MACE-MPA-0+D3(BJ) (machine-learned potential) predicts that trigonal In3GaSe2S2 (P3m1) has a bulk modulus of 31 GPa.